lithium oxide LiO3 [Imm2] by r²SCAN+rVV10 -> density of states within about 0.2 eV of the Fermi level 0.178 states/eV per atom, mean Fermi velocity 3.704 10⁵ m/s
intermetallic ThAu2In [Fm-3m], (1 1 0) slab, 12.5 Å thick layer by DFT (r2SCAN) -> density of states within about 0.2 eV of the Fermi level 0.548 states/eV per atom
intermetallic Ag7Zn2Ga2 [Imm2], (0 1 0) slab, 11.7 Å thick layer by DFT (r2SCAN) -> density of states within about 0.2 eV of the Fermi level 0.279 states/eV per atom
intermetallic ScAg8 [I4/mmm], (1 1 0) slab, 12.2 Å thick layer by HISS -> density of states within about 0.2 eV of the Fermi level 0.345 states/eV per atom
intermetallic Nb3Ag2 [I4/mmm], (1 1 0) slab, 4.7 Å thick layer by HISS -> density of states within about 0.2 eV of the Fermi level 0.621 states/eV per atom
intermetallic WIr3Co2 [C2/m] by EV93 -> density of states within about 0.2 eV of the Fermi level 1.054 states/eV per atom, spin polarisation near the Fermi level -35.03 %, largest spin moment on one atom 1.516 μB
yttrium copper oxide Y2Cu2O5 [C2/m], (1 0 0) slab, 11.5 Å thick layer by DFT (LDA) -> density of states within about 0.2 eV of the Fermi level 0.306 states/eV per atom
intermetallic CaY3, thin film exposing the (0001) face, thickness ≈ 11 Å, indexed as {0001} in the underlying hexagonal cell, Mg substituted for the outermost Ca by DFT (r2SCAN) -> density of states within about 0.2 eV of the Fermi level 2.346 states/eV per atom
thorium iridium silicide ThIrSi3 [I4mm], (1 0 0) slab, 6.4 Å thick layer by DFT (r2SCAN) -> density of states within about 0.2 eV of the Fermi level 0.529 states/eV per atom
Heusler V3Al, (1 1 0) slab, 4.2 Å thick layer by vdW-DF-C09 -> density of states within about 0.2 eV of the Fermi level 1.060 states/eV per atom
intermetallic WMo3Ru4 [P-6m2], (11-20) slab, 6.9 Å thick layer by AM05 (remark: doubtful) -> density of states within about 0.2 eV of the Fermi level 1.171 states/eV per atom
Sr4Sb2N [I4/mmm], (1 0 0) slab, 10.0 Å thick layer by DFT (r2SCAN) -> density of states within about 0.2 eV of the Fermi level 1.087 states/eV per atom
niobium ruthenium germanide NbRu3Ge2 [P4/mmm] by optB88-vdW -> density of states within about 0.2 eV of the Fermi level 0.572 states/eV per atom
intermetallic MoAl [P4/nmm] by HSEsol -> density of states within about 0.2 eV of the Fermi level 0.356 states/eV per atom, mean Fermi velocity 5.922 10⁵ m/s
Ga2SbS4 [I4/m], (1 0 0) slab, 14.4 Å thick layer by SCAN -> density of states within about 0.2 eV of the Fermi level 0.663 states/eV per atom
intermetallic Ca5Mg4Y [P4/mmm] by DFT (r2SCAN) -> density of states within about 0.2 eV of the Fermi level 1.031 states/eV per atom
CuGeP2 [I-42d], (1 1 0) slab, 7.5 Å thick layer by BEEF-vdW -> density of states within about 0.2 eV of the Fermi level 0.358 states/eV per atom
intermetallic Fe2CoPtNi2 [P4mm], (1 1 0) slab, 5.5 Å thick layer by DFT (PBEsol) -> density of states within about 0.2 eV of the Fermi level 1.147 states/eV per atom, largest spin moment on one atom 3.014 μB
intermetallic Ru2NiAl2 [I4mm], (1 1 0) slab, 4.2 Å thick layer by HSE12 -> density of states within about 0.2 eV of the Fermi level 0.154 states/eV per atom
Au3Sn3Bi [R-3], (0001) surface, 12.1 Å film by HISS -> density of states within about 0.2 eV of the Fermi level 0.506 states/eV per atom
intermetallic TaPd3 [P6_3/mmc], (0001) slab, 11.5 Å thick layer by GAM -> density of states within about 0.2 eV of the Fermi level 0.587 states/eV per atom
intermetallic Ru4RhAl5, thin film exposing the (110) face, t_film ≈ 9 Å, surface ∥ parent {310}_cubic, outermost Al → Pt by hybrid DFT (HSE06) -> density of states within about 0.2 eV of the Fermi level 0.548 states/eV per atom
intermetallic Fe2Co3, thin film exposing the (0001) face, t_film ≈ 10 Å, surface ∥ parent {111}_cubic, outermost Fe → Ni by DFT (LDA) -> density of states within about 0.2 eV of the Fermi level 1.247 states/eV per atom, spin polarisation near the Fermi level -71.62 %, largest spin moment on one atom 1.590 μB
scandium iron silicide ScFe4Si2 [P4_2/mnm], (0 0 1) slab, 9.3 Å thick layer by hybrid DFT (HSE06) -> density of states within about 0.2 eV of the Fermi level 0.330 states/eV per atom, spin polarisation near the Fermi level -2.12 %, largest spin moment on one atom 3.016 μB